According to r2SCAN-D4//ωB97X-D3(BJ), the gas-phase ion-pair formation e⁻ + VHEt3 → VHEt2⁺ (rearranged) + C2H5⁻ + e⁻ (remark: not checked against measurements; a ground state's spin is unsure) has a thermochemical threshold E_th(0 K) of 8.97 eV. At the r2SCAN-D4//ωB97X-D3(BJ) level, gas-phase N2⁺ formation via e⁻ + Cr(CO)4(N2) → Cr(CO)4 + N2⁺ + 2e⁻ shows a thermochemical threshold E_th(0 K) of 16.61 eV. At the ωB97M-V//ωB97X-D3(BJ) level, the gas-phase dissociative electron attachment e⁻ + Fe(CO)4(N2) → Fe(CO)3(N2)⁻ + CO (remark: not checked against measurements; the double hybrid and the other functionals disagree) shows a thermochemical threshold E_th(0 K) of -0.42 eV. At the ωB97M-V//ωB97X-D3(BJ) level, the gas-phase dissociative ionization e⁻ + NiF(iPr-amd) → NiF⁺ + iPr-amd + 2 e⁻ (iPr-amd: N,N'-diisopropylacetamidinato) (remark: not checked against measurements) shows a thermochemical threshold E_th(0 K) of 13.07 eV. At the ωB97M-V//ωB97X-D3(BJ) level, the gas-phase dissociative ionization e⁻ + Sn(dmae)2 → Sn(dmae)⁺ + dmae + 2 e⁻ (dmae: 2-dimethylaminoethoxo) (remark: not checked against measurements) shows a thermochemical threshold E_th(0 K) of 9.47 eV. According to ωB97M-V//ωB97X-D3(BJ), the gas-phase dissociative electron attachment e⁻ + SePhCl → SeCl + Ph⁻ (remark: not checked against measurements) has a thermochemical threshold E_th(0 K) of 1.97 eV. According to PBE0-D3(BJ)//ωB97X-D3(BJ), the gas-phase dissociative electron attachment e⁻ + NbPhF4 → NbF4 + Ph⁻ (remark: not checked against measurements) has a thermochemical threshold E_th(0 K) of 1.83 eV. At the ωB97M-V//ωB97X-D3(BJ) level, the gas-phase ion-pair formation e⁻ + TaCl2(NMe2) → TaCl2⁻ + NMe2⁺ (rearranged) + e⁻ (remark: not checked against measurements; a ground state's spin is unsure; spin-contaminated) shows a thermochemical threshold E_th(0 K) of 8.16 eV. According to B2GP-PLYP-D3(BJ)//ωB97X-D3(BJ), the gas-phase ion-pair formation e⁻ + TiF2(NMe2)2 → TiF2(NMe2)⁻ + NMe2⁺ (rearranged) + e⁻ (remark: not checked against measurements; a ground state's spin is unsure) has a thermochemical threshold E_th(0 K) of 8.63 eV. At the ωB97M-V//ωB97X-D3(BJ) level, the gas-phase dissociative ionization e⁻ + BH(iPr)2 → BH(iPr) + iPr⁺ + 2 e⁻ (remark: not checked against measurements) shows a thermochemical threshold E_th(0 K) of 11.43 eV. According to PBE0-D3(BJ)//ωB97X-D3(BJ), the gas-phase dissociative ionization e⁻ + Mg(SiMe3)Cl → Mg(SiMe3) + Cl⁺ + 2 e⁻ (remark: not checked against measurements) has a thermochemical threshold E_th(0 K) of 17.72 eV. According to ωB97M-V//ωB97X-D3(BJ), the reaction ScCl3(thf)(g) + e⁻ → ScCl2(thf)(g) + Cl⁻(g) (thf: tetrahydrofuran) (remark: not checked against measurements) has a thermochemical threshold E_th(0 K) of 1.63 eV. At the PBE0-D3(BJ)//ωB97X-D3(BJ) level, the process MgCl(NiPr2)(g) + e⁻ → Mg(NiPr2)⁺(g, rearranged) + Cl(g) + 2e⁻ (remark: not checked against measurements) shows a thermochemical threshold E_th(0 K) of 11.32 eV. According to CCSD(T)//ωB97X-D3(BJ), the gas-phase ion-pair formation e⁻ + PCl2(NHtBu) → PCl(NHtBu)⁺ + Cl⁻ + e⁻ (remark: not checked against measurements) has a thermochemical threshold E_th(0 K) of 6.45 eV. At the CCSD(T)//ωB97X-D3(BJ) level, the gas-phase ion-pair formation e⁻ + Pt(MeCp)Me → Pt(MeCp)⁺ + CH3⁻ + e⁻ (remark: not checked against measurements; a ground state's spin is unsure) shows a thermochemical threshold E_th(0 K) of 9.60 eV. At the CCSD(T)//ωB97X-D3(BJ) level, the gas-phase dissociative electron attachment e⁻ + CrO2H(NMe2) → CrO2(NMe2) + H⁻ (remark: not checked against measurements; some of this molecule's thresholds have a large triples correction; spin-contaminated) shows a thermochemical threshold E_th(0 K) of 1.97 eV. At the CCSD(T)//ωB97X-D3(BJ) level, the gas-phase dissociative ionization e⁻ + Ni(CO)(PMe3) → Ni(PMe3)⁺ + CO + 2 e⁻ (remark: not checked against measurements; some of this molecule's thresholds have a large triples correction) shows a thermochemical threshold E_th(0 K) of 8.19 eV. At the CCSD(T)//ωB97X-D3(BJ) level, the gas-phase dissociative ionization e⁻ + GaCl3(NHMe2) → GaCl3 + HNMe2⁺ + 2 e⁻ (remark: not checked against measurements) shows a thermochemical threshold E_th(0 K) of 9.99 eV. According to CCSD(T)//ωB97X-D3(BJ), the gas-phase dissociative electron attachment e⁻ + IrMe(CO)3 → Ir(CO)3 + CH3⁻ (remark: not checked against measurements) has a thermochemical threshold E_th(0 K) of 2.81 eV. At the PBE0-D3(BJ)//ωB97X-D3(BJ) level, the gas-phase dissociative ionization e⁻ + CrO2(OEt)2 → CrO(OEt)2 + O⁺ + 2 e⁻ (remark: not checked against measurements; the double hybrid and the other functionals disagree) shows a thermochemical threshold E_th(0 K) of 18.02 eV. At the r2SCAN-D4//ωB97X-D3(BJ) level, the gas-phase ion-pair formation e⁻ + Y(OH)(OiPr)2 → Y(OH)(OiPr)⁺ + OiPr⁻ + e⁻ (remark: not checked against measurements) shows a thermochemical threshold E_th(0 K) of 8.35 eV. According to ωB97M-V//ωB97X-D3(BJ), the gas-phase ion-pair formation e⁻ + Sn(MeCp)2 → Sn(MeCp)⁺ + MeCp⁻ + e⁻ (remark: not checked against measurements) has a thermochemical threshold E_th(0 K) of 6.04 eV. According to B2GP-PLYP-D3(BJ)//ωB97X-D3(BJ), the gas-phase dissociative ionization e⁻ + FeCpMe(CO)2 → FeCpMe(CO)⁺ + CO + 2 e⁻ (remark: not checked against measurements; a ground state's spin is unsure; spin-contaminated) has a thermochemical threshold E_th(0 K) of 9.64 eV. According to r2SCAN-D4//ωB97X-D3(BJ), the gas-phase dissociative electron attachment e⁻ + La(NH2)(NMe2)2 → La(NH2)(NMe2) + NMe2⁻ (remark: not checked against measurements) has a thermochemical threshold E_th(0 K) of 2.83 eV. According to r2SCAN-D4//ωB97X-D3(BJ), the gas-phase dissociative ionization e⁻ + Sc(NMe2)3 → Sc(NMe2)2⁺ + NMe2 + 2 e⁻ (remark: not checked against measurements) has a thermochemical threshold E_th(0 K) of 8.71 eV. According to r2SCAN-D4//ωB97X-D3(BJ), the gas-phase dissociative electron attachment e⁻ + Hf(NHtBu)(OMe)3 → Hf(OMe)3⁻ + NHtBu (remark: not checked against measurements) has a thermochemical threshold E_th(0 K) of 3.84 eV. According to r2SCAN-D4//ωB97X-D3(BJ), the gas-phase dissociative ionization e⁻ + Pt(OH)(dmap) → Pt(dmap)⁺ + OH + 2 e⁻ (dmap: 1-dimethylamino-2-propoxo) (remark: not checked against measurements) has a thermochemical threshold E_th(0 K) of 10.38 eV. According to B2GP-PLYP-D3(BJ)//ωB97X-D3(BJ), the gas-phase dissociative electron attachment e⁻ + Mn(OH)(hfac) → Mn(OH)⁻ + hfac (hfac: hexafluoroacetylacetonato) (remark: not checked against measurements) has a thermochemical threshold E_th(0 K) of 3.95 eV. At the ωB97M-V//ωB97X-D3(BJ) level, the gas-phase ion-pair formation e⁻ + TeMe(OSiMe3) → Te(OSiMe3)⁻ + CH3⁺ + e⁻ (remark: not checked against measurements) shows a thermochemical threshold E_th(0 K) of 9.96 eV. According to ωB97M-V//ωB97X-D3(BJ), the gas-phase dissociative electron attachment e⁻ + NiF(iPr-amd) → NiF⁻ + iPr-amd (iPr-amd: N,N'-diisopropylacetamidinato) (remark: not checked against measurements; a ground state's spin is unsure; an electronic state is unsure) has a thermochemical threshold E_th(0 K) of 2.41 eV. According to B2GP-PLYP-D3(BJ)//ωB97X-D3(BJ), the gas-phase ion-pair formation e⁻ + Cr(CO)4(CNMe) → Cr(CO)3(CNMe)⁻ + CO⁺ + e⁻ (CNMe: methyl isocyanide) (remark: not checked against measurements; spin-contaminated) has a thermochemical threshold E_th(0 K) of 14.68 eV. At the CCSD(T)//ωB97X-D3(BJ) level, the gas-phase dissociative electron attachment e⁻ + InMe3(NCMe) → InMe2(NCMe)⁻ (as loosely held pieces) + CH3 (NCMe: acetonitrile) (remark: not checked against measurements) shows a thermochemical threshold E_th(0 K) of 1.46 eV.